Crystal & Space group & Method & Remark & Mixing energy relative to Mn$_3$As$_2$ and Hf$_3$As$_2$ in the C2/m structure [meV per atom] \\
\hline
Hf$_2$MnAs$_2$ & Cm & DFT-PBE & doubtful: it includes the strain energy of another functional's geometry & -83.59 \\